r2SCAN+rVV10 predicts that the reaction CH3* + H* → CH4(g) (recombinative desorption) at two bonded surface atoms (C-CH3 and C-H) on otherwise H-covered diamond(110) (1.07 nm² cell) (remark: not checked against measurements) has a reaction energy with products at infinite separation of 1.93 eV, an energy of reaction to the adsorbed products (desorption not included) of 1.78 eV and a desorption energy of the gas-phase product of 0.15 eV.
optB88-vdW//rev-vdW-DF2 predicts that HCHO* → CH2* + O* on Ru(0001) already carrying 5.9 × 10¹⁴ Cl adatoms/cm² (slab area 1.02 × 10⁻¹⁴ cm² per cell) (remark: not checked against measurements) has a reaction energy E_rxn, non-interacting separate adsorbates of -0.81 eV.